Calculated properties

* amorphous In-Zn oxide (In:Zn = 5:1), O atom (bonded to 2 In and 2 Zn; 2.67 Å from the defect) at an O vacancy (charge 0; the missing O was bonded to 3 In and 1 Zn; nearest metals In at 2.1 Å, Zn at 2.1 Å, In at 2.1 Å, In at 2.4 Å and In at 3.8 Å): r2SCAN meta-GGA (remark: such values missed their lab check; a learned potential made the glass; it may ionize in a larger cell) C_Q(¹⁷O) -2.56 MHz, asymmetry parameter of the nuclear quadrupole interaction 0.31
* the reaction Zr(CH3CH(CH2)CH3)Cp2Cl* → Zr(CH3C(CH2)CH3)Cp2Cl* + H* on Al-terminated D023-ZrAl3(110): rev-vdW-DF2 stretched C-H bond length in the TS geometry (bond breaking) 1.95 Å, ν‡ (magnitude of the imaginary frequency, fixed slab) 248 1/cm, transition-state net Bader charge of the adsorbate -0.77 e, ZPE correction to E_a,fwd -0.18 eV
* α-quartz SiO2 (P3221), S on O's site next to a vacancy of Si, charge +1, spin 1/2, about C1 symmetry, nucleus: O with 1 S at 1.59 Å and 1 Si at 1.66 Å, 1.59 Å from the atom with the most spin: HSE06 hybrid DFT (remark: this charge is never the stable one) ¹⁷O isotropic hyperfine coupling constant -2.11 MHz, A_dip(¹⁷O) (A∥ = A_iso + 2A_dip) -10.9 MHz, nuclear quadrupole coupling constant of ¹⁷O -8.95 MHz, nuclear quadrupole coupling asymmetry η 0.44, spin density integrated over the atom's Voronoi cell 0.057 electrons, site-projected net spin of s character (PAW sphere) 0.001 electrons
* short-circuited W(110)/wurtzite Al₀.₇₅Y₀.₂₅N(0001)/W(110) capacitor, film of 8 cation monolayers, minority cations ordered in zigzag chains, bcc W strained in-plane to the film, single-domain: r²SCAN+rVV10 (remark: this method missed its lab check; the electrode is strained by up to 5.4%; an interface reacted; includes any change in the interface's bonding) Φ_n(P away from electrode) − Φ_n(P toward electrode) -0.85 eV, effective screening length of the electrodes -0.031 Å
* bare Ir(111), band of the antisymmetric Ru-C stretch of CH bonded to two C and Ru (mixed with the skeletal bend at CH bonded to two C and Ru; 2 modes per cell) at the reacting site after the step RuCp2 → Ru(C5H5)* + C5H5*, 1.0 nm² cell: r²SCAN+rVV10 (remark: such values missed their lab check in r2SCAN+rVV10; the product may have lower forms) harmonic band position averaged over modes with intensities as weights 332 1/cm, harmonic band position after H → D exchange 309 1/cm
* indium on the hafnium site near the interface of a-HfO₂ on a-InGa₃Zn₂O₈, a-HfO₂ side, 1.4 Å from interface 2, site with 6 O nearest neighbors: HSE06 hybrid DFT (remark: one site in one model; involves a charge at which the stack's own anions bond to each other; not converged with the cell's size; this method missed its lab check) +1/-1 CTL referenced to the VBM of amorphous InGa₃Zn₂O₈ 1.18 eV, energy from the +1/-1 transition level up to the amorphous InGa₃Zn₂O₈ CBM 1.68 eV, +1/-1 CTL referenced to the VBM of amorphous HfO₂ 1.11 eV, energy from the +1/-1 transition level up to the amorphous HfO₂ CBM 4.45 eV
* fluorinated monoclinic HfO₂(001) surface with 7.6 bridging F atoms per nm², F atom (bonded to Cl, and to Hf of the surface) of intact adsorbed ClF3, coverage 0.95 × 10¹⁴ cm⁻²: r²SCAN+rVV10 (remark: one of several forms of this termination; the surface is metastable, as it has a lower form; at best metastable, as a reacted form is lower) bond length d(F-Cl) 1.85 Å, adsorbate–surface F–Hf bond length 2.24 Å, Δz above the uppermost heavy atom of the adsorbate-free surface 1.0 Å
* Mn diffusion along the Σ11 (332)[11̄0] symmetric tilt grain boundary in fcc Cu: RPBE (remark: the same calculation in r2SCAN missed its lab check; may depend on the cell's width) E_m of the Mn interstitial/interstitialcy along [113̄] 1.27 eV
* alpha-Al2O3 (R-3c), Ca on Al's site next to Hf on Al's site, charge +2, spin 1, about C1 symmetry, nucleus: Ca with 6 O at 2.06 to 2.38 Å, part of the defect, 4.13 Å from the atom with the most spin: DD-PBE0 on HSE06 geometries ⁴³Ca nuclear quadrupole coupling constant 4.62 MHz, spin density integrated over the atom's Voronoi cell 0.029 electrons
* gaseous Si2H6, name: disilane: binary-encounter-Bethe (BEB) theory on G0W0 levels//ωB97X-D3(BJ) (remark: not checked against measurements) total electron ionization cross section at 12 eV 0.194 Å², total electron ionization cross section at 15 eV 1.61 Å², total electron ionization cross section at 20 eV 4.20 Å², total electron ionization cross section at 30 eV 7.52 Å², total electron ionization cross section at 50 eV 9.38 Å², total electron ionization cross section at 70 eV 9.35 Å²
* free-standing (101) slab of polar orthorhombic (Pca21) Hf₀.₅Zr₀.₅O₂ with 8 cation layers, P ∥ c, alt. Hf/Zr planes, O swapped for 2 F on both sides, 1× per side per 37 Å²: LDA on r²SCAN+rVV10 geometries (remark: not checked against measurements; includes the effect of the field from its faces' net charge; the bare film is only metastable; it may have no barrier to the lower form; only metastable) oxygen-to-fluorine substitution energy of the bare film per O replaced by 2 F (reactant HF, byproduct H₂O, negative if favorable) -3.215 eV
* tetragonal Ru₂Al₃ (I4/mmm), isolated 0.87 nm thick (110) slab, 4-layer slab: r2SCAN meta-GGA Fermi-level DOS per atom 0.410 states/(eV atom)
* the reaction Si2H6* → SiH3SiH2* + H* on Mo(321) precovered with 6.3 I per nm², 1.11 nm² cell: harmonic transition-state theory on RPBE//rev-vdW-DF2 (remark: the layer rearranges into a higher form than its reference, and a lower one may exist; an adsorbate has partly split; the saddle is mainly another motion than the bond's breaking) log10 of the reverse rate constant in s⁻¹ at 300 °C, per site at unit coverages 4.6
* 2×1-reconstructed (100) face of silicon with one hydrogen atom chemisorbed on every dimer atom, band of the symmetric B-H stretch of BH2 bonded to B (one mode per cell) at the reacting site after the step Si-H* + B2H6 → Si-B2H5* + H2, cell covering 1.2 square nanometres: rev-vdW-DF2 (remark: the product may have lower forms) harmonic vibrational frequency 2522 1/cm
* amorphous gallium-zinc oxide (1:1 Ga:Zn), O atom (of a hydroxyl; neighbours Ga at 1.92 Å (which has 4 O), Ga at 1.95 Å (4 O); H at 0.974 Å; 0.97 Å from the defect) at an O vacancy holding two H (charge +2; as one H on metal and a hydroxyl; the missing O was bonded to 2 Ga and 1 Zn; nearest metals Ga at 1.9 Å, Ga at 1.9 Å, Ga at 3.5 Å, Zn at 3.8 Å and Ga at 3.8 Å): r2SCAN meta-GGA (remark: not checked against measurements; a learned potential made the glass; includes a lasting rearrangement of the glass; without the cell's charged background, about 0.2 eV higher per unit of positive charge; with the core hole its sign may differ) initial-state O 1s core-level shift (CLS) from the mean O binding energy in the defect-free film 1.07 eV, O 1s binding energy shift in the initial-state approximation, relative to the same atom without the defect 1.11 eV
* Ge4Se3S (P-1), Sn on S's site, an ordered alloy, with the pure elements as reservoirs: HSE06 hybrid DFT (remark: not checked against measurements) formation energy (E_F = E_g/2) 2.34 eV, equilibrium charge state for a mid-gap Fermi level 0.00 e, E_f(q = +4, E_F = E_VBM) 1.20 eV, E_f(q = +2, E_F = E_VBM) 1.65 eV, E_f(q = 0, E_F = E_VBM) 2.34 eV